- TiMg₂O₄ in #164: MACE-MPA-0 (machine-learned potential) E_f -2.94 eV atom⁻¹ [measured: TiMg2O4 (Fd-3m): formation enthalpy = -3.2041 eV/atom (298 K)]
- Fe₄MoSc in #216: r²SCAN (remark: doubtful) E_f 0.06 eV atom⁻¹
- Zn₃Pd₂Sc in #99: HSE03 mean atomic volume 15.7 Å³/atom
- α-Mg₃Sb₂: GGA-PBEsol lattice constant a 4.549 Å, unit cell dimension c 7.175 Å, density 4.087 g/cm^3, average nearest-neighbor distance 2.871 Å [measured: a = 4.573, c = 7.229 Å (D5_2), density = 4.088 g/cm³ (298 K)]